DFT results

With HSE06-D3(BJ), we obtain for the band of the O-H stretch of OH bonded to Si (one mode per cell) at the reacting site after the step O-HfCl3* + H2 → O-HfHCl2* + HCl (earlier: HfCl4 binds at O-H and loses Cl as HCl) on α-cristobalite SiO2(101) with 4.9 single silanols per nm² (1.6 nm² cell) (remark: such values missed their lab check in r2SCAN+rVV10; the product may have lower forms) a harm. freq. of 3862 cm^-1.